Computed values

Crystal  Symmetry  Case  Theory  Remark  Activation energy for Mo-vacancy-mediated diffusion at equilibrium under Mo-rich conditions, referenced to the most stable site [eV]  Equilibrium activation energy for diffusion by the Mo vacancy mechanism, relative to its most stable site (Al-rich limit) [eV]
Mo3Al intermetallic  Pm-3n  Be solute, element-rich limits at μ_i = μ_i(pure element) or where a vacancy formation energy reaches zero, other compounds neglected  optB86b-vdW on r2SCAN geometries  the same calculation in r2SCAN missed its lab check; this route is in doubt  6.92  5.40